DFT results

With r²SCAN+rVV10, we obtain for the reaction O-Mn(EtCp)* + H2O → O-Mn(OH)* + EtCpH (co-reactant's ligand exchange; following O-H* + Mn(EtCp)2 → O-Mn(EtCp)* + EtCpH; the grafted Mn is bonded to one O and one OH of the surface) on OH-terminated α-cristobalite SiO2(101), 4.9 single SiOH/nm² (cell cross-section 1.63 nm² parallel to the surface) (remark: this method missed its lab check on barriers) an activation barrier from the adsorbed state of 0.65 eV, a TS energy vs. separated reactants of -0.14 eV, a reverse barrier from the adsorbed products of 0.56 eV and an E_a,overall incl. desorption (largest energy increase from any state to a later one) of 0.89 eV.
With r²SCAN+rVV10, we obtain for the reaction AsH2* + H* → AsH* + H2(g) (elimination from an adsorbed fragment; the group's H leaves with the other site's H) at the two atoms of one dimer (Ge-AsH2 and Ge-H) on otherwise hydrogen-covered germanium (001)-(2×1) surface (cell cross-section 2.56 nm² parallel to the surface) (remark: not checked against measurements) a forward activation energy of 1.74 eV and an E_a,overall incl. desorption (largest energy increase from any state to a later one) of 1.74 eV.